{"formula": "the gas-phase dissociative electron attachment e⁻ + LaO(OH) → La(OH) + O⁻", "xc": "ωB97M-V//ωB97X-D3(BJ)", "remark": "not checked against measurements", "thermochemical threshold energy at 0 K [eV]": 5.65}
{"formula": "IGZO", "sg": "#10", "case": "Zn-on-Ga antisite defect adjacent to a Ga-on-Zn antisite defect, Ga and Zn ordered in rows, charge +1, spin 1/2, about C1 symmetry, nucleus: Zn with 4 O at 1.95 to 2.04 Å, 2.04 Å from the atom with the most spin", "xc": "DFT-HSE06", "remark": "the isotropic part lacks core polarization", "principal ⁶⁷Zn hyperfine value (smallest in size) [MHz]": -13.0, "principal ⁶⁷Zn hyperfine value (middle in size) [MHz]": -13.8, "principal ⁶⁷Zn hyperfine value (largest in size) [MHz]": -16.5}
{"formula": "bare (0001) surface of α-Al₂O₃", "case": "Cl atom (bonded to Al of the surface) of the adsorbed product of the step MoCl5 → MoCl4* + Cl*, surface coverage 0.73 nm⁻²", "xc": "r²SCAN ΔSCF on r²SCAN+rVV10 geometries", "remark": "not checked against measurements; the product may have lower forms", "core-level Cl 2p3/2 binding-energy shift (relative to Cl bonded to H in gaseous HCl) [eV]": -3.91, "initial-state part of the Cl 2p3/2 shift (relative to Cl bonded to H in gaseous HCl) [eV]": -1.81, "final-state (screening) part of the Cl 2p3/2 shift (relative to Cl bonded to H in gaseous HCl) [eV]": -2.10}
{"formula": "gas-phase reaction InCl(NH2)2 → In(NH2)2 + Cl", "xc": "a collision-limit estimate on ωB97M-V//PBE0-D3(BJ)", "remark": "not checked against measurements", "log10 of an upper bound on the high-pressure rate constant in s⁻¹ (200 °C)": -27.3, "log10 of an upper bound on the high-pressure rate constant in s⁻¹ (300 °C)": -19.6, "log10 of an upper bound on the high-pressure rate constant in s⁻¹ (400 °C)": -14.2}